Calculated properties

Within r²SCAN+rVV10, rhombohedral Mn₆Sb₂Se₃ (space group R3m) is found to have an E_form of -0.48 eV atom⁻¹. Within r²SCAN, triclinic IrSi₃BAs₄ (space group P1) is found to have an E_form of -0.29 eV atom⁻¹. Within r²SCAN, tetragonal Y₂Rh (space group I4/mcm) is found to have an E_form of -0.61 eV atom⁻¹. Within r²SCAN, orthorhombic Re₂O₅(OH) (space group Amm2) is found to have an E_form of -1.59 eV atom⁻¹. trigonal KLaAl₄Si₄ (space group P3̄m1) (non-spin-polarized) was studied in r²SCAN, where its E_form equals -0.26 eV atom⁻¹. Within r²SCAN+U, cobalt orthoborate kotoite is found to have an E_form of -1.92 eV atom⁻¹. K4Fe3F12 (space group R-3m) was studied in HSE, where its E_form equals -2.82 eV atom⁻¹. Within r²SCAN, tetragonal NaPt₄Ga₂ (space group P4₂/mnm) is found to have an E_form of -0.58 eV atom⁻¹.